Computed values

We ran HSE06 on Mo3B4 (Immm) (lattice parameters set to Ta3B4 values) and found that its density of states within about 0.2 eV of the Fermi energy is 0.394 states/eV per atom. When PtSi2 (Fm-3m) (lattice parameters set to NiSi2 values) is calculated with HISS, the density of states within about 0.2 eV of the Fermi energy is 0.128 states/eV per atom. We ran v2-sregTM on NbWS3Se (P3m1) and found that its density of states within about 0.2 eV of the Fermi energy is 0.468 states/eV per atom. When Ru2MnGa (Fm-3m) (lattice parameters set to Co2MnGa values) is calculated with r2SCAN+rVV10, the density of states within about 0.2 eV of the Fermi energy is 0.260 states/eV per atom, the mean carrier speed at the Fermi energy is 4.321 10⁵ m/s, the spin polarisation near the Fermi level is 65.81 % and the largest on-site spin moment is 2.503 μ_B. We ran r2SCAN+rVV10 on Hf4InC2Se (P-6m2) and found that its density of states within about 0.2 eV of the Fermi energy is 0.165 states/eV per atom. We ran HSE06 on Mn5Al (P4/mmm) (remark: doubtful) and found that its density of states within about 0.2 eV of the Fermi energy is 0.360 states/eV per atom, its spin polarisation near the Fermi level is -23.57 % and its largest on-site spin moment is 3.954 μ_B. When Pd2AlGa (P4/mmm) is calculated with LDA, the density of states within about 0.2 eV of the Fermi energy is 0.330 states/eV per atom and the mean carrier speed at the Fermi energy is 9.154 10⁵ m/s. We ran PBEsol on Sc3NiCu2 (Cmmm) (at 2 GPa) and found that its density of states within about 0.2 eV of the Fermi energy is 0.682 states/eV per atom. When BaAgSn (P-6m2) is calculated with PBEsol, the density of states within about 0.2 eV of the Fermi energy is 0.393 states/eV per atom, the mean carrier speed at the Fermi energy is 5.334 10⁵ m/s, the Voigt–Reuss–Hill shear modulus is 19.59 GPa, the VRH Young's modulus is 49.96 GPa, the single-crystal elastic constant C11 is 91.36 GPa and the single-crystal elastic constant C12 is 33.63 GPa. When In3AlN3P (P3m1) is calculated with HSE06, the density of states within about 0.2 eV of the Fermi energy is 0.066 states/eV per atom. We ran SCAN+rVV10 on Hf2SSe2Te (P3m1) (on the lattice of Ge2SSe2Te) and found that its density of states within about 0.2 eV of the Fermi energy is 0.240 states/eV per atom. When AuAgSn (F-43m) is calculated with r²SCAN, the density of states within about 0.2 eV of the Fermi energy is 0.361 states/eV per atom, the mean carrier speed at the Fermi energy is 11.44 10⁵ m/s, the Voigt–Reuss–Hill shear modulus is 6.77 GPa, the VRH Young's modulus is 19.77 GPa, the single-crystal elastic constant C11 is 90.57 GPa and the single-crystal elastic constant C12 is 81.98 GPa. We ran PBEsol on LuAl (Pm-3m) (under uniaxial strain of +1.6% in the [001] direction, other dimensions fixed) and found that its density of states within about 0.2 eV of the Fermi energy is 0.416 states/eV per atom, its mean carrier speed at the Fermi energy is 6.374 10⁵ m/s, its energy difference ΔE with respect to the unstrained lattice is 1.394 meV atom⁻¹ and its stress along the uniaxial loading direction (positive for tension) is 1.323 GPa. We ran MS-PBEl on ZrNb2W (P4/mmm) and found that its density of states within about 0.2 eV of the Fermi energy is 1.273 states/eV per atom and its mean carrier speed at the Fermi energy is 4.273 10⁵ m/s. We ran LAK on SrPdSb (P-6m2) (+1% strain applied along the [1-100] axis) and found that its density of states within about 0.2 eV of the Fermi energy is 0.509 states/eV per atom, its mean carrier speed at the Fermi energy is 6.006 10⁵ m/s, its energy difference ΔE with respect to the unstrained lattice is 0.714 meV atom⁻¹ and its stress along the uniaxial loading direction (positive for tension) is 0.858 GPa. When HfMoCu (P4/nmm) is calculated with AM05, the density of states within about 0.2 eV of the Fermi energy is 0.450 states/eV per atom.